Boltzmann equation in r2SCAN predicts that KNa8V3O3S9 in #9 (temperature: 300) has a mean width of the phonons, as a share of their frequency, at 300 K by the Boltzmann equation in r2SCAN of 8.75 %. Boltzmann equation in r2SCAN predicts that CsAsO3 in #33 (temperature: 300) has a mean width of the phonons, as a share of their frequency, at 300 K by the Boltzmann equation in r2SCAN of 58.32 %. Boltzmann equation in r2SCAN+rVV10 predicts that CsMn3AuTe4 in #46 (temperature: 300) has a mean width of the phonons, as a share of their frequency, at 300 K by the Boltzmann equation in r2SCAN of 14.84 %. Boltzmann equation in r2SCAN gives Tl6TeO12 in #148 (temperature: 300) a mean width of the phonons, as a share of their frequency, at 300 K by the Boltzmann equation in r2SCAN of 3.53 % and a share of the lattice thermal conductivity that is tunnelling between modes at 300 K by the Boltzmann equation in r2SCAN of 14.40 %. Boltzmann equation in r2SCAN+rVV10 gives cinnabar mercury(II) telluride in #152 (temperature: 300) a mean width of the phonons, as a share of their frequency, at 300 K by the Boltzmann equation in r2SCAN of 9.12 %. Boltzmann equation in r2SCAN predicts that Ac2Ge2O7 in P-1 (temperature: 300) has a mean width of the phonons, as a share of their frequency, at 300 K by the Boltzmann equation in r2SCAN of 2.61 % and a share of the lattice thermal conductivity that is tunnelling between modes at 300 K by the Boltzmann equation in r2SCAN of 27.51 %. Boltzmann equation in r2SCAN predicts that BaTeO3 (barium tellurite) in #76 (temperature: 300) has a mean width of the phonons, as a share of their frequency, at 300 K by the Boltzmann equation in r2SCAN of 21.93 %. Boltzmann equation in r2SCAN gives BaAc2ZnTe5 in #140 (temperature: 300) a mean width of the phonons, as a share of their frequency, at 300 K by the Boltzmann equation in r2SCAN of 8.15 %. Boltzmann equation in r2SCAN gives Na5VS4 in #11 (temperature: 300) a mean width of the phonons, as a share of their frequency, at 300 K by the Boltzmann equation in r2SCAN of 9.32 %. Boltzmann equation in r2SCAN predicts that CsTl3Sn4S6 in P21 (temperature: 300) has a mean width of the phonons, as a share of their frequency, at 300 K by the Boltzmann equation in r2SCAN of 9.41 %. Boltzmann equation in r2SCAN gives Hg11ZnS12 in #1 (temperature: 300) a mean width of the phonons, as a share of their frequency, at 300 K by the Boltzmann equation in r2SCAN of 11.38 %. Boltzmann equation in r2SCAN+rVV10 predicts that Al2VS4 in #164 (temperature: 300) has a mean width of the phonons, as a share of their frequency, at 300 K by the Boltzmann equation in r2SCAN of 0.70 % and a share of the lattice thermal conductivity that is tunnelling between modes at 300 K by the Boltzmann equation in r2SCAN of 0.00 %. Boltzmann equation in r2SCAN+rVV10 gives CuPt3O4 in #53 (temperature: 300) a mean width of the phonons, as a share of their frequency, at 300 K by the Boltzmann equation in r2SCAN of 0.44 % and a share of the lattice thermal conductivity that is tunnelling between modes at 300 K by the Boltzmann equation in r2SCAN of 0.33 %. Boltzmann equation in r2SCAN+rVV10 gives Sr2AuSb in #225 (temperature: 300) a mean width of the phonons, as a share of their frequency, at 300 K by the Boltzmann equation in r2SCAN of 8.80 %. Boltzmann equation in r2SCAN gives K6GeO4(SO4) in #4 (temperature: 300) a mean width of the phonons, as a share of their frequency, at 300 K by the Boltzmann equation in r2SCAN of 30.15 %. Boltzmann equation in r2SCAN predicts that KIO3 in R3c (temperature: 300) has a mean width of the phonons, as a share of their frequency, at 300 K by the Boltzmann equation in r2SCAN of 19.70 %. Boltzmann equation in r2SCAN+rVV10 gives SbAsTe3 in R3m (temperature: 300) a mean width of the phonons, as a share of their frequency, at 300 K by the Boltzmann equation in r2SCAN of 12.90 %. Boltzmann equation in r2SCAN predicts that Cs2LaReN4 in #4 (temperature: 300) has a mean width of the phonons, as a share of their frequency, at 300 K by the Boltzmann equation in r2SCAN of 8.92 %.